Simulation summary

MoFe3GaAl (space group P4/nmm); r²SCAN; formation energy -0.06 eV atom⁻¹
tetragonal Ba₃Fe₂O₆ (space group #139); r²SCAN; formation energy -2.43 eV atom⁻¹